At the r2SCAN+rVV10 level, W3MoSe4S4 in P3m1 shows a shear modulus of 40.1 GPa, an elastic modulus of 97.1 GPa, a Poisson's ratio ν of 0.21, a density ρ of 7.81 g cm⁻³, a bulk modulus under hydrostatic loading of 40.4 GPa and a universal anisotropy of 5.1.

According to r2SCAN+rVV10, In₄Bi in C2/m, no. 12 has a shear modulus of 6.4 GPa, an elastic modulus of 18.2 GPa, a Poisson's ratio ν of 0.43, a density ρ of 8.05 g cm⁻³, a bulk modulus under hydrostatic loading of 40.4 GPa and a universal anisotropy of 13.

At the r2SCAN meta-GGA level, NdP3O9·3H2O in P-6 shows a shear modulus of 21.6 GPa, an elastic modulus of 56.0 GPa, a Poisson's ratio ν of 0.29, a density ρ of 3.08 g cm⁻³, a bulk modulus under hydrostatic loading of 38.1 GPa and a universal anisotropy of 1.8.

At the r2SCAN meta-GGA level, Hf₆RhSe₂ in P-62m, no. 189 shows a shear modulus of 67.5 GPa, an elastic modulus of 174 GPa, a Poisson's ratio ν of 0.29, a density ρ of 12.8 g cm⁻³, a bulk modulus under hydrostatic loading of 140 GPa and a universal anisotropy of 0.19.

According to r2SCAN+U+rVV10, Mo₂NCl₇ in P-1, no. 2 has a shear modulus of 6.0 GPa, an elastic modulus of 15.5 GPa, a Poisson's ratio ν of 0.29, a density ρ of 2.93 g cm⁻³, a bulk modulus under hydrostatic loading of 11.5 GPa and a universal anisotropy of 1.2.

At the r2SCAN meta-GGA level, LaMgZn in Pmma shows a shear modulus of 18.6 GPa, an elastic modulus of 48.3 GPa, a Poisson's ratio ν of 0.30, a density ρ of 4.98 g cm⁻³, a bulk modulus under hydrostatic loading of 38.9 GPa and a universal anisotropy of 0.74.

At the r2SCAN meta-GGA level, Ba₂CuO₂Cl in R-3m, no. 166 shows a shear modulus of 15.5 GPa, an elastic modulus of 41.9 GPa, a Poisson's ratio ν of 0.35, a density ρ of 4.48 g cm⁻³, a bulk modulus under hydrostatic loading of 46.8 GPa and a universal anisotropy of 0.54.

According to r2SCAN meta-GGA, Y₂Fe₅B₄ in Fmmm, no. 69 has a shear modulus of 91.1 GPa, an elastic modulus of 230 GPa, a Poisson's ratio ν of 0.26, a density ρ of 6.35 g cm⁻³, a bulk modulus under hydrostatic loading of 160 GPa and a universal anisotropy of 0.48.